First-principles data

Ba1 Cu1 F7 Mg1 (space group P21/c, monoclinic) by r²SCAN → B/G ratio 1.92, vl 4.91 km/s, sound velocity vT (shear mode) 2.72 km/s, mean sound speed 3.04 km/s, Debye temperature TD 387 K, minimal lattice thermal conductivity (k_min) 1.1 W/m·K
TaNi2Zn (space group Fm-3m) by r²SCAN (remark: metallic, and in good metals electrons carry most of the heat) → B/G ratio 3.66, vl 4.92 km/s, sound velocity vT (shear mode) 2.20 km/s, mean sound speed 2.48 km/s, Debye temperature TD 316 K, minimal lattice thermal conductivity (k_min) 0.95 W/m·K
Mg1 O6 Ta1 V2 (space group P1, triclinic) by r²SCAN+U → B/G ratio 2.19, vl 6.78 km/s, sound velocity vT (shear mode) 3.61 km/s, mean sound speed 4.03 km/s, Debye temperature TD 544 K, minimal lattice thermal conductivity (k_min) 1.6 W/m·K
Nd1 O1 P1 Zn1 (space group R-3m, rhombohedral) by r²SCAN → B/G ratio 1.82, vl 5.49 km/s, sound velocity vT (shear mode) 3.09 km/s, mean sound speed 3.44 km/s, Debye temperature TD 392 K, minimal lattice thermal conductivity (k_min) 0.95 W/m·K
Pt3 Rh7 (space group C2/m, monoclinic) by r²SCAN (remark: metallic, and in good metals electrons carry most of the heat) → B/G ratio 2.02, vl 5.52 km/s, sound velocity vT (shear mode) 3.01 km/s, mean sound speed 3.36 km/s, Debye temperature TD 414 K, minimal lattice thermal conductivity (k_min) 1.1 W/m·K
La2Ga2Al (space group C2/m) by r²SCAN (remark: metallic, and in good metals electrons carry most of the heat) → B/G ratio 1.94, vl 4.06 km/s, sound velocity vT (shear mode) 2.25 km/s, mean sound speed 2.50 km/s, Debye temperature TD 254 K, minimal lattice thermal conductivity (k_min) 0.55 W/m·K
La3 Ni2 Si3 (space group Cmcm, orthorhombic) by r²SCAN (remark: metallic, and in good metals electrons carry most of the heat) → B/G ratio 2.09, vl 4.75 km/s, sound velocity vT (shear mode) 2.57 km/s, mean sound speed 2.86 km/s, Debye temperature TD 305 K, minimal lattice thermal conductivity (k_min) 0.70 W/m·K
Co1 O4 Sn1 Zn1 (space group Imma, orthorhombic) by r²SCAN+U → B/G ratio 2.46, vl 6.32 km/s, sound velocity vT (shear mode) 3.25 km/s, mean sound speed 3.63 km/s, Debye temperature TD 478 K, minimal lattice thermal conductivity (k_min) 1.4 W/m·K
Y2ZnGe (space group P21/m) by r²SCAN (remark: metallic, and in good metals electrons carry most of the heat) → B/G ratio 1.54, vl 4.97 km/s, sound velocity vT (shear mode) 2.93 km/s, mean sound speed 3.25 km/s, Debye temperature TD 338 K, minimal lattice thermal conductivity (k_min) 0.74 W/m·K
In4 Mg1 Mn1 S8 (space group R3m, rhombohedral) by r²SCAN → B/G ratio 2.73, vl 5.08 km/s, sound velocity vT (shear mode) 2.52 km/s, mean sound speed 2.83 km/s, Debye temperature TD 299 K, minimal lattice thermal conductivity (k_min) 0.71 W/m·K
As1 Co1 P1 (space group P21, monoclinic) by r²SCAN → B/G ratio 1.32, vl 6.98 km/s, sound velocity vT (shear mode) 4.29 km/s, mean sound speed 4.73 km/s, Debye temperature TD 583 K, minimal lattice thermal conductivity (k_min) 1.5 W/m·K
InCrS3 (space group Cmc21) by r²SCAN+rVV10 → B/G ratio 2.06, vl 4.29 km/s, sound velocity vT (shear mode) 2.33 km/s, mean sound speed 2.60 km/s, Debye temperature TD 283 K, minimal lattice thermal conductivity (k_min) 0.66 W/m·K
Fe3 Ru1 Zr4 (space group P4/mmm, tetragonal) by r²SCAN (remark: metallic, and in good metals electrons carry most of the heat) → B/G ratio 2.18, vl 5.39 km/s, sound velocity vT (shear mode) 2.88 km/s, mean sound speed 3.22 km/s, Debye temperature TD 376 K, minimal lattice thermal conductivity (k_min) 0.96 W/m·K
Al1 Sc6 Zn5 (space group Cmmm, orthorhombic) by r²SCAN (remark: metallic, and in good metals electrons carry most of the heat) → B/G ratio 1.61, vl 5.68 km/s, sound velocity vT (shear mode) 3.31 km/s, mean sound speed 3.67 km/s, Debye temperature TD 412 K, minimal lattice thermal conductivity (k_min) 0.97 W/m·K
H6 Ir1 Rb3 (space group Fm-3m, cubic) by r²SCAN → B/G ratio 1.68, vl 3.21 km/s, sound velocity vT (shear mode) 1.85 km/s, mean sound speed 2.06 km/s, Debye temperature TD 241 K, minimal lattice thermal conductivity (k_min) 0.60 W/m·K
Fe3 Ga1 (space group Pm-3n, cubic) by r²SCAN (remark: metallic, and in good metals electrons carry most of the heat) → B/G ratio 2.82, vl 5.15 km/s, sound velocity vT (shear mode) 2.53 km/s, mean sound speed 2.84 km/s, Debye temperature TD 366 K, minimal lattice thermal conductivity (k_min) 1.1 W/m·K